Simulation summary

r²SCAN+rVV10 run on isolated W atom on free-standing monolayer 1H-MoS2 with one Nb-for-Mo substitution (remark: not checked against measurements; the path crosses beside the opening; assumes that the spin changes freely; a lower state that displaces an atom of the sheet isn't counted) finished: through-sheet diffusion barrier from the deepest site = 2.67 eV
DFT (PBEsol) run on Si-site C at the symmetric tilt grain boundary with (112) boundary plane and [1-10] tilt axis in C11b WSi2, Γ = 1/0.82 atoms/nm² (remark: not checked against measurements) finished: ΔW_sep per solute atom (Rice-Wang), solute at the most stable site of either fracture surface, negative for embrittlement = 0.84 eV
rev-vdW-DF2 run on decomposition of surface-bound CH3C(CH3)OH to surface-bound CH3C(CH3)O and hydrogen adatom on Ir(111) finished: length of the breaking O-H bond in the transition state = 1.45 Å, rigid-slab imaginary frequency at the first-order saddle point, given as a positive number = 930 cm⁻¹, total net Bader charge of the adsorbed species in the TS geometry = -0.19 e, ΔZPE‡ (forward) = -0.19 eV
vdW-DF2 run on OH adsorbed on θ-TaN(0001), with a full layer of NH in the places of the next N, coverage 1.12 per nm², intact (remark: an idealized termination; at best metastable, as a reacted form is lower in r2SCAN+rVV10; a bond of the surface opens) finished: d_min(O_ads-Ta_surf) = 2.00 Å
LAK on r²SCAN geometries run on glassy Ga2O3, O atom (bonded to 3 Ga at 1.82 to 1.92 Å) (the higher in coupling of 2 such), quenched sample no. 2, free of defects (remark: such values missed their lab check; a learned potential made the glass) finished: ¹⁷O C_Q = 4.80 MHz
rev-vdW-DF2//r²SCAN+rVV10 run on bare Mo(100) following sulfur adsorption, 7.6 × 10¹⁴ cm⁻² S added, reaction S(g) → S(surface), surface area of 0.79 nm² per cell (remark: r2SCAN+rVV10 missed its lab check; r2SCAN+rVV10's magnetism here may be an artefact) finished: avg. reaction energy, zero to current coverage = -6.20 eV
LAK on r²SCAN geometries run on non-crystalline In–Ga–Zn oxide with [In]:[Ga]:[Zn] = 1:1:4, H atom (neighbours Zn at 1.68 Å (which has 3 O), In at 1.83 Å (4 O); nearest O at 2.25 and 2.56 Å) at interstitial H (charge -1; as H on metal; nearest metals Zn at 1.7 Å, In at 1.8 Å, Zn at 2.6 Å, Ga at 3.2 Å and Zn at 3.2 Å) (remark: such values missed their lab check, which had only other elements; a learned potential made the glass; usually not the lowest form at this charge) finished: C_Q (e²qQ/h) of ²H = -0.044 MHz, η (EFG) = 0.82
rev-vdW-DF2 run on decomposition of surface-bound CH2CHCCHCHCHC to surface-bound CHCHCCHCHCHC and hydrogen adatom on Rh(111) finished: length of the breaking C-H bond in the transition state = 1.59 Å, rigid-slab imaginary frequency at the first-order saddle point, given as a positive number = 762 cm⁻¹, total net Bader charge of the adsorbed species in the TS geometry = -0.66 e, ΔZPE‡ (forward) = -0.14 eV
ωB97M-V//r²SCAN+rVV10 run on atomic H adsorbed on fluorinated MgO(111), with 13.1 bridging F per nm², surface coverage 1.09 /nm² (remark: not checked against measurements) finished: adsorption energy (negative if bound) = 0.02 eV, adsorption energy relative to ½ H2 = 2.38 eV
r²SCAN-D4/SMD//B3LYP-D4 run on HF + SiH(OH)2(OSiH3) → SiH3(OH) + SiHF(OH)2 (in water), 1 mol dm⁻³ in pure water, undissociated forms, no explicit solvent (remark: checked against only a few measurements; the continuum hydrates HF too weakly) finished: free energy of reaction ΔGr (T = 25 °C) = -33.5 kJ mol⁻¹
harmonic transition-state theory on rev-vdW-DF2 run on surface reaction SiI2OC(CH3)(CHC(CH3)(O))(ads) → acac(ads) + SiI2(ads) on NiSi2(111) with Si termination, acac: acetylacetonate (remark: this method missed its lab check on barriers; a reactant or product has no intact minimum; further bonds break past the saddle) finished: log10 k_fwd (s⁻¹) at 200 °C = -0.1, log10 k_fwd (s⁻¹) at 300 °C = 2.5, log10 k_fwd (s⁻¹) at 400 °C = 4.2
PW6B95-D3(BJ)//ωB97X-D3(BJ) run on the product complex of the gas-phase reaction Al(CH3CH(CH3)O)(CH3)2 + SiH(OSiH3)3 → AlH(CH3CH(CH3)O)(CH3) + Si(CH3)(OSiH3)3, singlet; second reactant: a molecular model of a hydride; surface modeled: silica (remark: not checked against measurements) finished: H − H(separated reactants) at 298 K = -113.7 kJ mol⁻¹
LAK on r²SCAN geometries run on non-crystalline In–Ga–Zn oxide with [In]:[Ga]:[Zn] = 4:1:1, O atom (bonded to 2 Ga and 1 Zn at 1.85 to 1.99 Å), quenched sample no. 1, free of defects (remark: such values missed their lab check; a learned potential made the glass) finished: ¹⁷O C_Q = 5.02 MHz
PBE0-D3(BJ)//ωB97X-D3(BJ) run on gaseous MoCpH, name: (cyclopentadienyl)hydridomolybdenum (remark: the singlet is spin-contaminated, so the true gap is probably about twice this; a ground state's spin is unsure) finished: singlet–triplet electronic energy gap (ES − ET) = 0.25 eV
binary-encounter-Bethe (BEB) theory on Hartree-Fock orbitals with an ωB97M-V threshold run on gaseous Ga(vinyl)3, name: trivinylgallium (remark: not checked against measurements) finished: k_ion (Maxwellian electrons, kBT = 2 eV) = 5.5e-16 m³/s, k_ion (Maxwellian electrons, kBT = 3 eV) = 4.2e-15 m³/s, k_ion (Maxwellian electrons, kBT = 5 eV) = 2.6e-14 m³/s, k_ion (Maxwellian electrons, kBT = 10 eV) = 1.3e-13 m³/s
HSE06 hybrid DFT run on Si(001) surface covered with SiO2, Si dangling bond (backed by three Si, a model of the Pb1 centre) near the interface, 0.6 Å into the Si from interface 2, total charge 0, reaction: Si-H + H′2 → Si-H′ + HH′ (remark: one path at one site in one model; this method missed its lab check) finished: relative energy of the initial configuration (zero: neutral passivated defect alone + gaseous H2) = 0.40 eV, relative energy of the transition structure (zero: neutral passivated defect alone + gaseous H2) = 2.93 eV, energy of the final state with respect to the neutral passivated site alone and a free H2 molecule = 0.22 eV